Computed values

At the HSE06 level, V_Al–Sc_Al in wurtzite aluminum nitride (in its lowest form at each charge) (remark: not checked against measurements) shows a lowest principal elastic dipole moment at charge -3 and E_F = E_v (positive sign: defect expands the lattice) of -14.1 eV, an elastic dipole P_mid (intermediate eigenvalue, positive for outward expansion of the crystal), charge -3, E_F = VBM of 33.4 eV and a P_max(q = -3, E_F = E_VBM), largest eigenvalue of the elastic dipole tensor (positive = expansion) of 35.8 eV.
According to HSE06, V_O–S_O in monoclinic gallium oxide (in its lowest form at each charge) (remark: the pair may not be bound; not checked against measurements) has a lowest principal elastic dipole moment at charge +4 and E_F = E_v (positive sign: defect expands the lattice) of 7.6 eV, an elastic dipole P_mid (intermediate eigenvalue, positive for outward expansion of the crystal), charge +4, E_F = VBM of 18.7 eV and a P_max(q = +4, E_F = E_VBM), largest eigenvalue of the elastic dipole tensor (positive = expansion) of 32.3 eV.
According to HSE06, Cl on O's site next to Hf on Al's site in alpha-Al2O3 (R-3c) (in its lowest form at each charge) (remark: the pair may not be bound; not checked against measurements) has a lowest principal elastic dipole moment at charge +2 and E_F = E_v (positive sign: defect expands the lattice) of 25.4 eV, an elastic dipole P_mid (intermediate eigenvalue, positive for outward expansion of the crystal), charge +2, E_F = VBM of 32.4 eV and a P_max(q = +2, E_F = E_VBM), largest eigenvalue of the elastic dipole tensor (positive = expansion) of 44.6 eV.
According to DD-r2SCAN, Be_i–Be_Ga in wurtzite gallium nitride (P6_3mc) (in its lowest form at each charge) (remark: not checked against measurements) has a lowest principal elastic dipole moment at charge +1 and E_F = E_v (positive sign: defect expands the lattice) of -6.0 eV, an elastic dipole P_mid (intermediate eigenvalue, positive for outward expansion of the crystal), charge +1, E_F = VBM of -3.3 eV and a P_max(q = +1, E_F = E_VBM), largest eigenvalue of the elastic dipole tensor (positive = expansion) of 3.2 eV.
According to HSE06, Sn on Si's site next to interstitial F in alpha-quartz SiO2 (P3221) (in its lowest form at each charge) (remark: the supercell may bias an open shell's anisotropy; not checked against measurements) has a minimum principal component of the elastic dipole tensor for q = 0 (positive = expansive) of 2.0 eV, a median of the three elastic dipole tensor eigenvalues for the defect with charge 0 (positive when the crystal tends to expand) of 4.7 eV and a largest eigenvalue of the defect force-dipole tensor at charge 0 (positive when the defect expands the lattice) of 12.2 eV.
According to r2SCAN, S_C–B_C in 4H-silicon carbide (P6_3mc) (in its lowest form at each charge) (remark: not checked against measurements) has a minimum principal component of the elastic dipole tensor for q = 0 (positive = expansive) of 19.9 eV, a median of the three elastic dipole tensor eigenvalues for the defect with charge 0 (positive when the crystal tends to expand) of 21.6 eV and a largest eigenvalue of the defect force-dipole tensor at charge 0 (positive when the defect expands the lattice) of 23.0 eV.
At the HSE06 level, N_O–La_Zr in monoclinic zirconia (P2_1/c) (in its lowest form at each charge) (remark: the supercell may bias an open shell's anisotropy; not checked against measurements) shows a lowest principal elastic dipole moment at charge +1 and E_F = E_v (positive sign: defect expands the lattice) of 14.6 eV, an elastic dipole P_mid (intermediate eigenvalue, positive for outward expansion of the crystal), charge +1, E_F = VBM of 21.9 eV and a P_max(q = +1, E_F = E_VBM), largest eigenvalue of the elastic dipole tensor (positive = expansion) of 27.9 eV.
At the HSE06 level, Se_Si–Se_Si in silicon-I (in its lowest form at each charge) shows a lowest principal elastic dipole moment at charge +1 and E_F = E_v (positive sign: defect expands the lattice) of 2.8 eV, an elastic dipole P_mid (intermediate eigenvalue, positive for outward expansion of the crystal), charge +1, E_F = VBM of 2.8 eV and a P_max(q = +1, E_F = E_VBM), largest eigenvalue of the elastic dipole tensor (positive = expansion) of 13.3 eV.
At the r2SCAN level, W_Hf–Ca_Hf in monoclinic hafnium oxide (in its lowest form at each charge) (remark: the supercell may bias an open shell's anisotropy; not checked against measurements) shows a lowest principal elastic dipole moment at charge -2 and E_F = E_v (positive sign: defect expands the lattice) of 4.1 eV, an elastic dipole P_mid (intermediate eigenvalue, positive for outward expansion of the crystal), charge -2, E_F = VBM of 5.7 eV and a P_max(q = -2, E_F = E_VBM), largest eigenvalue of the elastic dipole tensor (positive = expansion) of 15.1 eV.
According to HSE06, N_O–La_Hf in hafnon (hafnium silicate) (in its lowest form at each charge) (remark: the supercell may bias an open shell's anisotropy; not checked against measurements) has a minimum principal component of the elastic dipole tensor for q = 0 (positive = expansive) of 26.2 eV, a median of the three elastic dipole tensor eigenvalues for the defect with charge 0 (positive when the crystal tends to expand) of 28.1 eV and a largest eigenvalue of the defect force-dipole tensor at charge 0 (positive when the defect expands the lattice) of 32.5 eV.